* alpha-GeSe (Pnma), +1.5% strain along the [010] axis, no transverse cell relaxation: LDA (remark: doubtful) electron band mass 0.22 m_e
* Mg₆Pd₂AlGa (Pmm2), ε_[010] = +1%, uniaxial: HSE06 volume per atom 19.4 Å³ per atom
* CdHg₂S₃ (Cc): LDA volume per atom 24.4 Å³ per atom
* Nb2C (P-3m1), +0.75% biaxial strain in the (10-10) plane: PBEsol calculated E_gap 0.00 eV; vs experiment: unstrained NbC0.5 (alloy, orthorhombic): band gap = 0 eV (a metal, no gap)
* Pd₃Ge₄ (C2/m): MACE-MPA-0 (machine-learned potential) GH 24.72 GPa, Young's modulus E in the Hill approximation 68.81 GPa, Poisson's ratio (Voigt–Reuss–Hill average) 0.392, polycrystalline P-wave velocity 4.110 km s⁻¹, polycrystalline transverse sound velocity 1.733 km s⁻¹, θD from the mean sound velocity 224.4 K
* CFN (P4/nmm): rVV10 volume per atom 16.9 Å³ per atom
* ordered Sc₀.₆In₀.₄N (Immm), ε_biax = +3% in the (100) plane: PBEsol calculated lowest direct bandgap 0.732 eV
* TaSn₂S₆ (R3̄): rVV10 single-crystal elastic constant C33 34.54 GPa, single-crystal elastic constant C44 9.61 GPa, Poisson's ratio (Voigt–Reuss–Hill average) 0.267
* InSeCl (Pmmn), on the lattice of ScSeCl: MS1 calculated lowest direct bandgap 1.162 eV
* C3H6S (P21/c), at 1.5 GPa: rVV10 (remark: doubtful) electron band mass 2.66 m_e
* IrSb (Fm-3m): TM mean density of states in a window of roughly ±0.2 eV centred on EF 0.542 states/eV per atom, mean carrier speed at the Fermi energy 7.554 10⁵ m/s, total energy with respect to the P63/mmc structure 405.9 meV/atom
* Ti4Rh4Bi3As (P-43m): DD-PBE0 threshold energy for strong absorption (10 per micrometer) 1.778 eV, 589 nm reflectivity 58.76 %, index of refraction n for 589 nm light 6.561, imaginary part of the refractive index at 589 nm 2.542, index of refraction n for 193 nm light 1.179, imaginary part of the refractive index at 193 nm 2.428
* AsFCl2 (Cm): rev-vdW-DF2 calculated lowest direct bandgap 3.641 eV
* Nb₃MoRu₂ (P4/mmm), ε_biax = +2% in the (001) plane: MACE-MPA-0 (machine-learned potential) strain energy per atom 15.44 meV/atom, mean biaxial stress (tension positive) 7.658 GPa
* BaMgAsO₄F (C2/c): SevenNet-0 (machine-learned potential) bulk elastic modulus 75 GPa
* Ti₁₂CO₃N₂ (Cmm2): PBEsol mean density of states in a window of roughly ±0.4 eV centred on EF 0.544 states/eV per atom
* Fe₆BN₂ (P3̄1m), 15 GPa: PBEsol+SOC calculated E_gap 0.00 eV
* DyPo (R3̄m): PBEsol mean density of states in a window of roughly ±0.4 eV centred on EF 2.539 states/eV per atom, largest local magnetic moment (spin contribution) 4.439 Bohr magnetons
* Co₂AgSn₄ (R3̄m): PBEsol volume per atom 19.1 Å³ per atom
* IrNi₄Ag₃ (P3m1): r²SCAN mean density of states in a window of roughly ±0.2 eV centred on EF 0.792 states/eV per atom, spin polarisation near the Fermi level -55.27 %, largest local magnetic moment (spin contribution) 0.865 Bohr magnetons
* Mg₆S₅Te (R3): PET-OMat-S (machine-learned potential) lowest q = 0 optical phonon frequency ν_opt (minus sign if imaginary) 66.81 cm⁻¹
* CrNi₆Ge (P4/mmm): PBEsol mean density of states in a window of roughly ±0.2 eV centred on EF 0.931 states/eV per atom, spin polarisation near the Fermi level 58.04 %, largest local magnetic moment (spin contribution) 1.711 Bohr magnetons
* MnTiZr6 (P-6m2): MACE-MPA-0 (machine-learned potential) lowest q = 0 optical phonon frequency ν_opt (minus sign if imaginary) -27.04 cm⁻¹
* Fe₇Pd₂ (P3̄m1): SOGGA11 mean density of states in a window of roughly ±0.2 eV centred on EF 1.081 states/eV per atom, spin polarisation near the Fermi level -71.68 %, largest local magnetic moment (spin contribution) 2.838 Bohr magnetons